single iridium atom on the (0001) face of magnesium
functional: RPBE
remark: the same calculation in r2SCAN+rVV10 missed its lab check on barriers; the adatom is metastable, as it's lower once it enters or rearranges the surface
barrier for exchange with a surface atom: 0.118 eV

single W adatom on Cu(100) with 0.25 ML Ni substituted into the top layer
functional: DFT-PBEsol
remark: not checked against measurements; probably depends on the cell's size; functionals disagree on its spin; the added element's arrangement is assumed
barrier for exchange with a surface atom: 0.454 eV